Task: estimate the DFT (r2SCAN) result for orthorhombic In4Zn2Rh9Ba3 (#65).
Answer: formation energy -0.41 eV per atom

Q: What does DFT (r2SCAN) give for MgInAlF6 (Imma) (no spin)?
A: The formation energy is -3.41 eV per atom.